First-principles data

Within DFT (LDA), substitutional Pb on the Sb site in La₂Sb (I4/mmm) (1 in 10) is found to have a near-Fermi-level density of states (DOS, window half-width ≈ 0.4 eV) of 1.152 states/eV per atom.
ordered GaP₀.₅Sb₀.₅ (112̄0) (P3m1) (4.1 Å film) was studied in DFT (r2SCAN), where its surface energy per unit area equals 0.4 J m-2.
WGeSi (I4mm) was studied in MACE-MPA-0 (machine-learned potential), where its atomic volume equals 14 Å³/atom.
Within SCAN, HfMoN2 (P-6m2) is found to have a near-Fermi-level density of states (DOS, window half-width ≈ 0.4 eV) of 0.502 states/eV per atom.
The (11-20) surface of In2PAs (R3m) (4.3 Å film) was studied in PBE+D3(BJ), where its surface energy per unit area equals 0.6 J m-2.
InGaO₃ (0001) (R3̄) (9.4 Å film) was studied in DFT-PBEsol, where its surface energy per unit area equals 1.2 J m-2.
Au₃In (100) (Pmmn) (4.7 Å film) was studied in DFT (r2SCAN), where its near-Fermi-level density of states (DOS, window half-width ≈ 0.2 eV) equals 0.342 states/eV per atom.
Within DFT-PBEsol, substitutional Pt on the Pd site in PdAs₂ (palladium diarsenide) (Pa3̄) (1 in 8) is found to have a near-Fermi-level density of states (DOS, window half-width ≈ 0.4 eV) of 0.219 states/eV per atom.
Within DFT (r2SCAN), substitutional O on the N site (site 2 of 5) in Ga₆N₅P (P3m1) (1 in 15) is found to have a near-Fermi-level density of states (DOS, window half-width ≈ 0.4 eV) of 0.079 states/eV per atom.
A neutral O monovacancy (next to 2 Zr) in Ba₂ZrTiO₆ (Cm) (30-atom cell, from the pure elements) was studied in DFT (r2SCAN) (remark: doubtful: it includes the strain energy of another functional's geometry), where its ΔEf equals 7.1 eV.
B₃Al₂As₅ (100) (C2) (8.2 Å film) was studied in DFT-PBEsol (remark: doubtful: it includes the strain energy of another functional's geometry), where its surface energy per unit area equals 1.4 J m-2.
cubic diamond (carbon) was studied in PBE0, where its calculated Eg equals 6.6 eV. In the lab, it shows a band gap of 5.4 eV (diamond, 298 K).
ScAl₂InN₄ (Cmmm) was studied in SevenNet-l3i5 (machine-learned potential), where its formation enthalpy equals -0.8 eV per atom.
Sr₃CaAl₆O₁₃ (R3m) was studied in DFT-PBEsol, where its calculated Eg equals 3.5 eV.
The (0001) surface of hcp Fe (P63/mmc) (9.6 Å film) was studied in DFT (LDA) (remark: doubtful: it includes the strain energy of another functional's geometry), where its surface energy per unit area equals 3.6 J m-2. In experiments on Fe (bcc, Im-3m), the mean surface energy is 2.1 J/m².
A neutral Al antisite on the Ta site in TiTaAl₂ (Pmmm) (32-atom cell) was studied in DFT-PBE, where its near-Fermi-level density of states (DOS, window half-width ≈ 0.4 eV) equals 0.598 states/eV per atom.